Simulation summary

Formula	Space group	System	Theory	Remark	Directionally averaged hole effective mass (harmonic mean) [m0]
demicheleite-(I) (BiSI)	-	-	DFT (LDA)	doubtful	0.544
monoclinic Pb6S5Se	C2/m, no. 12	-	DFT-PBE	doubtful	0.110
monoclinic Sn2GeSiC2N8	Pm, no. 6	-	LAK	doubtful	2.612
3R-MoSe2	-	freestanding sheet, 2 layers thick	TPSS	-	1.291